- tetragonal TiIr₂Ga intermetallic (I4/mmm, #139): HSE06 volume 14.2 Å³/atom
- hexagonal Hf₂Co₃Al intermetallic (P6₃/mmc, #194), (10-10) surface plane, 8.7 Å film: PBEsol surface energy 2.71 J/m2
- rhombohedral Ba₂LaTaO₆ (barium lanthanum tantalum oxide) (R-3, #148), Ce_La defect, 1 in 4: MVS net spin moment of the cell 0.993 μB, largest spin moment on one atom 1.085 μB
- cubic LaYCu₂ intermetallic (Fm-3m, #225): PBEsol elastic constant C44 26.91 GPa, Poisson's ratio (Hill average) 0.333, longitudinal speed of sound in a polycrystal 3.888 km/s, transverse speed of sound in a polycrystal 1.945 km/s, elastic Debye temperature 232.9 K
- SrMg2Zn2O5 (C2/m): rigid-ion Morse (force field) elastic Debye temperature 525.3 K
- LiYbO₂ (lithium ytterbium oxide), (001)-oriented film, about 7 Å thick, with Y for the outermost Yb: HSE06 (remark: doubtful; 4f levels left out) calculated smallest direct gap 4.481 eV
- monoclinic Ba₂GeO₄ (P2₁/m, #11), neutral Vac_Ba defect (6-fold site), 28-atom cell: PBEsol calculated widest gap near the Fermi level 3.462 eV, calculated gap between filled and empty levels 3.462 eV
- monoclinic Sc₅SiS₅ (C2/m, #12): r²SCAN+D3(BJ) density of states within about 0.4 eV of the Fermi level 0.208 states/eV per atom
- cubic Ag₃ZnIn₈ intermetallic (Pm-3m, #221), (111) surface plane, 11.3 Å film: HSE06 (remark: doubtful: it includes the strain energy of another functional's geometry) surface energy 0.55 J/m2
- cubic ScZrRu₂ intermetallic (Fm-3m, #225), (110) surface plane, 4.5 Å film: WC (remark: doubtful: it includes the strain energy of another functional's geometry) surface energy 2.18 J/m2
- rhombohedral PdCo₂RhO₆ (palladium cobalt rhodium oxide) (R3, #146): PBEsol net magnetic moment 0.09 μB/atom
- Zr2TiNb2N5 (I4mm), (110) surface, 8.8 Å film: HSE06 (remark: doubtful: it includes the strain energy of another functional's geometry) surface energy 1.24 J/m2
- Mg4Rh2SnGe (P-6m2), (11-20) surface, 11.0 Å film: r²SCAN work function 4.22 eV
- CuAsSe2 (Pna21): HISS calculated band gap 0.78 eV
- NbNiAs (Pnma), (001) surface, 10.8 Å film: r²SCAN work function 4.04 eV
- tetragonal Mg₄TiPt₅ intermetallic (P4/mmm, #123): r²SCAN volume 15.5 Å³/atom
- rhombohedral Ta₃V₃CrGa intermetallic (R3, #146): AM05 density of states within about 0.4 eV of the Fermi level 1.032 states/eV per atom
- tetragonal Zr₅Mo intermetallic (P4/mmm, #123), Ta_Zr defect (next to 4 Mo and 9 Zr), 1 in 20: MACE-MPA-0 (machine-learned potential) substitution energy -0.15 eV
- orthorhombic PdF₄ (palladium fluoride) (Cmce, #64), nanosheet, 2 layers: MS1 work function 9.46 eV
- monoclinic AgCdGaTe₃ (silver cadmium gallium telluride) (Cm, #8): rMS-RPBEl (remark: doubtful: it includes the strain energy of another functional's geometry) formation energy -0.32 eV/atom
- tetragonal RbAuS₂ (rubidium gold sulfide) (P4/mbm, #127), (101) surface plane, 14.5 Å film: PBEsol electron affinity 3.36 eV
- AlCu (P21/m), (010) surface, 6.0 Å film: EAM (force field) surface energy 1.26 J/m2
- tetragonal Sr₂MgIn₇ intermetallic (P-4m2, #115), neutral Arᵢ defect, 30-atom cell: r²SCAN largest shift of a host atom 1.108 Å
- tetragonal CoNiCu₃Al₅ intermetallic (P4mm, #99), Cd_Al defect (site 5 of 5), 1 in 20: r²SCAN lattice constant a 2.920 Å, lattice constant c 14.66 Å, mean distance from the doped site to its 14 nearest neighbours 2.764 Å, change in volume per atom 1.182 %